Simulation summary

Calculations on the Be–vacancy complex (Be$_{Ga}$–V$_{N}$) in GaN (charge +1, spin 1/2, about C3v symmetry, nucleus: Ga with 4 N at 1.93 to 1.98 Å, 3.08 Å from the atom with the most spin, mean of 6 alike) with DD-PBE0 on HSE06 geometries (remark: this charge is never the stable one; rough, as it's sensitive to the k-mesh; the isotropic part lacks core polarization) yield an isotropic ⁶⁹Ga hyperfine coupling a of 26.0 MHz and an axial ⁶⁹Ga hyperfine coupling b (A∥ = a + 2b) of 1.46 MHz.

Calculations on the Mg–S complex (Mg$_{Ga}$–S$_{O}$) in monoclinic Ga$_2$O$_3$ (charge 0, spin 1/2, on the O site with 3 Ga at a mean 1.91 Å and the Ga site with 6 O at a mean 2.00 Å, about C1 symmetry, nucleus: Ga with 4 O at 1.82 to 1.88 Å, 2.89 Å from the atom with the most spin) with PBEsol on HSE06 geometries (remark: this charge is never the stable one; the isotropic part lacks core polarization) yield an isotropic ⁶⁹Ga hyperfine coupling a of -32.6 MHz and an axial ⁶⁹Ga hyperfine coupling b (A∥ = a + 2b) of -0.70 MHz.

With HSE, we obtain for Mn on Ga's site in zinc-blende GaAs [F-43m] (charge -1, spin 5/2, about Td symmetry, nucleus: Ga with 4 As at 2.45 to 2.46 Å, 6.93 Å from the atom with the most spin, mean of 12 alike) (remark: the isotropic part lacks core polarization) an isotropic ⁶⁹Ga hyperfine coupling a of 0.50 MHz and an axial ⁶⁹Ga hyperfine coupling b (A∥ = a + 2b) of 0.05 MHz.

With HSE, we obtain for the C–Ga complex (C$_{Si}$–Ga$_{Si}$) in 4H-SiC (4H polytype, charge 0, spin 1/2, on the hexagonal site of Si and the quasi-cubic site of Si, about Cs symmetry, nucleus: Ga with 4 C at 1.97 to 2.20 Å, part of the defect, 2.2 Å from the atom with the most spin) (remark: the isotropic part lacks core polarization) an isotropic ⁶⁹Ga hyperfine coupling a of -178 MHz and an axial ⁶⁹Ga hyperfine coupling b (A∥ = a + 2b) of 34.9 MHz.

With r2SCAN on HSE06 geometries, we obtain for Tc substituting for Ga in InGaZnO₄ [P2/m] (Ga and Zn ordered in rows, charge +1, spin 3/2, about Cs symmetry, nucleus: Ga with 4 O at 1.88 to 1.91 Å, 3.2 Å from the atom with the most spin) (remark: the isotropic part lacks core polarization; in a test radical the isotropic part was over 25% off the all-electron value) an isotropic ⁶⁹Ga hyperfine coupling a of 41.2 MHz and an axial ⁶⁹Ga hyperfine coupling b (A∥ = a + 2b) of 1.53 MHz.

With r2SCAN on HSE06 geometries, we obtain for the Te–vacancy complex (Te$_{P}$–V$_{Ga}$) in GaP (charge +1, spin 3/2, about C3v symmetry, nucleus: Ga with 4 P at 2.35 to 2.36 Å, 2.35 Å from the atom with the most spin, mean of 6 alike) (remark: the ground state is unsure; the isotropic part lacks core polarization; in a test radical the isotropic part was over 25% off the all-electron value) an isotropic ⁶⁹Ga hyperfine coupling a of -18.2 MHz and an axial ⁶⁹Ga hyperfine coupling b (A∥ = a + 2b) of 0.93 MHz.